DFT results

crystal & case & theory & remark & length of the shortest cell axis [angstrom] & length of the second-longest cell vector [angstrom] & longest lattice parameter [angstrom] & formula-unit volume [Å³] & maximum atomic displacement from ideal positions [angstrom] \\
\hline
α-PbO2-type TiO2 with 2 P for Ti and 2 N for O in 8 formula units & lowest arrangement found, stress-free, space group P21 & r2SCAN+rVV10 & not checked against measurements; the α-PbO2-type cell is probably only metastable; the α-PbO2-type cell's phonons weren't tested & 4.666 & 5.001 & 5.479 & 31.91 & 0.76 \\
boron-doped TiO$_2$ anatase with interstitial hydrogen (1 B in place of Ti and 1 H_int in 8 formula units) & most stable configuration found, fully relaxed cell, P1 symmetry & r2SCAN+rVV10 & not checked against measurements & 3.770 & 3.780 & 9.504 & 33.84 & 1.12 \\
Al-doped anatase TiO$_2$ with 2 Al substituting for Ti and 1 oxygen vacancy per 12 formula units & space group C2/m, lowest-energy configuration sampled, fully relaxed at zero pressure & r2SCAN+rVV10 & not checked against measurements & 3.659 & 3.804 & 9.689 & 33.69 & 1.21 \\
Sr-doped anatase TiO$_2$ with 1 Sr substituting for Ti and 1 oxygen vacancy per 16 formula units & most stable of the arrangements considered, mechanically free, symmetry Pm & r2SCAN+rVV10 & not checked against measurements & 3.757 & 3.784 & 10.022 & 35.63 & 0.78 \\